crystal, case, functional, remark, (+1/0) charge transition level above the VBM of Si0.5Ge0.5 [eV]
interfacial Si dangling bond with two Si and one Ge neighbours at SiO2 on Si0.5Ge0.5(001) coherently strained to Si, 0.8 Å into the Si0.5Ge0.5 from interface 2, TASK, one site in one model; one charge is only metastable; the same calculation in HSE06 failed its lab check on Si and SiC, -0.66